Pb (111) in contact with MgF₂ (100) (rutile structure) was studied in r2SCAN+rVV10, where its metal–substrate distance equals 2.98 Å.
Within r²SCAN, the 193Ir Mössbauer spectrum of IrSbTe (Pca2₁, orthorhombic) is found to have a nuclear quadrupole splitting of Ir of -1.31 mm/s, a V_zz at the Ir nucleus of -8.49 ×10²¹ V/m² and a quadrupole asymmetry parameter for iridium of 0.11.
Ca₂Pt₄AuGa₃ (P4̄m2, tetragonal) was studied in r²SCAN, where its modulus of the gold nuclear quadrupole coupling e²Qq/h equals 40.9 MHz and its highest NQR transition frequency for Au equals 20.4 MHz.
Within r²SCAN, ZrAu₂ (P6/mmm, hexagonal) is found to have a modulus of the gold nuclear quadrupole coupling e²Qq/h of 328 MHz and a highest NQR transition frequency for Au of 164 MHz.
Within r²SCAN, Y₂TiPt₂In₃ (Amm2, orthorhombic) is found to have a V_zz at the Pt nucleus of 22.9 ×10²¹ V/m² and a quadrupole asymmetry parameter for platinum of 0.40.
Within r²SCAN, NaHg₂O₂Br (P6₂22, hexagonal) is found to have a modulus of the mercury nuclear quadrupole coupling e²Qq/h of 583 MHz and a highest NQR transition frequency for Hg of 292 MHz.
Within r²SCAN, SrAl₂Sb₂O₇ (R32, rhombohedral) is found to have a root-mean-square displacement of Sr along one axis at 0 K of 0.043 Å, a root-mean-square displacement of Al along one axis at 0 K of 0.046 Å, a root-mean-square displacement of Sb along one axis at 0 K of 0.037 Å and a root-mean-square displacement of O along one axis at 0 K of 0.062 Å.
Ba₂Rh₂Ga (R3̄m, rhombohedral) was studied in r2SCAN+rVV10, where its V_zz at the Ga nucleus equals 7.82 ×10²¹ V/m², its quadrupole asymmetry parameter for gallium equals 0.00, its modulus of the gallium nuclear quadrupole coupling e²Qq/h equals 32.3 MHz and its highest NQR transition frequency for Ga equals 16.2 MHz.
indium manganite (MnInO₃) (P1̄, triclinic) was studied in r2SCAN with spin–orbit coupling, where its orbital magnetic moment of manganese with spins along [−0.80 1 −0.52] equals -0.022 Bohr magnetons and its orbital magnetic moment of manganese with spins along [−0.26 −0.01 1] equals -0.003 Bohr magnetons.
The 193Ir Mössbauer spectrum of Ba₂IrO₅ (Pnma, orthorhombic) was studied in r²SCAN, where its nuclear quadrupole splitting of Ir equals -3.28 mm/s, its V_zz at the Ir nucleus equals -21.3 ×10²¹ V/m² and its quadrupole asymmetry parameter for iridium equals 0.02.
Within r²SCAN, V₅Sn (Cmmm, orthorhombic) is found to have a Curie–Weiss temperature of 126 K.
rhombohedral YOF (0001)/hexagonal ZnS (0001)A was studied in r2SCAN+rVV10 with HSE06 band edges, where its VBO (film − the substrate) equals -1.78 eV and its CBO (film − the substrate) equals 1.44 eV.
Within r2SCAN+rVV10 shifted to the HSE06 gap, C8H12Cl3N5Os (C2/c) is found to have a direct absorption edge (α = 10 μm⁻¹) of 4.16 eV.
C₁₁H₈N₄ (P2₁/m, monoclinic) was studied in r2SCAN+rVV10 shifted to the HSE06 gap, where its real refractive index (589 nm) equals 2.74 and its Δn at 589 nm equals 3.101.
Ba₂RhN (P4/mmm, tetragonal) was studied in r2SCAN+rVV10, where its number of electrons per f.u. not assigned to any atom equals 0.07.
Within r²SCAN, BaNi₂Ir (R3m, rhombohedral) is found to have a V_zz at the Ir nucleus of 20.2 ×10²¹ V/m² and a quadrupole asymmetry parameter for iridium of 0.00.
La on Ba's site in BaSnSi3O9 (P-6c2) (in the growth that favours it most) was studied in r2SCAN with HSE06 band edges (remark: further charges may be stable), where its defect formation energy E^f for a mid-gap Fermi level equals 0.33 eV.
Within r2SCAN+U, Co2FeO4 (P4122) is found to have a magnetic moment per atom of 0.29 μB/atom. When Co2FeO4 (spinel, Fd-3m) is measured, the saturation moment per atom is 0.14 μB (0 K).
V₆PdGe (Pm3̄, cubic) was studied in r²SCAN, where its Curie–Weiss temperature equals 237 K.
Within r2SCAN+rVV10, P4/nmm SrHBr(001) on Fd-3m C(111) is found to have a work of separation (WoS) of 0.36 J/m² and a shortest distance across the interface of 3.34 Å.
The 197Au Mössbauer spectrum of MnAu₃Zn₅ (P6₃/mcm, hexagonal) was studied in r²SCAN, where its nuclear quadrupole splitting of Au equals -1.54 mm/s.
N-type carriers in BiSb₃Te₆ (R3m, rhombohedral) was studied in r2SCAN with spin–orbit coupling (remark: The undoped crystal's own electrons and holes change the coefficient by 10 μV/K or more up to 10¹⁹ per cm³ at 300 K, up to 10¹⁹ at 600 K and up to 10²⁰ at 900 K, and the second set's often at heavier doping and lower temperature too. Those values, of which some even have their sign reversed, hang on the gap, and on giving electrons and holes the same relaxation time. r2SCAN usually makes a gap too narrow. HSE06 gives these bands a gap of 0.13 eV), where its largest ratio of power factor to scattering time at room temperature equals 5.2 ×10¹⁰ W/(m K² s), its largest ratio of power factor to scattering time at 600 K equals 20 ×10¹⁰ W/(m K² s) and its largest ratio of power factor to scattering time at 900 K equals 36 ×10¹⁰ W/(m K² s).
Within r²SCAN, SrBiCuS₃ (Pnma, orthorhombic) is found to have a polaronic electron mass of 1.8 m₀.
VRhIr₂ (Cmcm, orthorhombic) was studied in r²SCAN, where its V_zz at the Ir nucleus equals -7.45 ×10²¹ V/m², its quadrupole asymmetry parameter for iridium equals 1, its modulus of the iridium nuclear quadrupole coupling e²Qq/h equals 147 MHz and its highest NQR transition frequency for Ir equals 84.8 MHz.